Computed values

DFT-r2SCAN predicts that Rh3Ru2Sr2B4 in No. 69 has an interband contribution to ε2 at 3 eV of 10 and an interband contribution to ε2 at 5 eV of 7.4. DFT-r2SCAN predicts that Fe12Pr2P7 in No. 143 has a density of states at the Fermi level of 0.65 per eV per atom.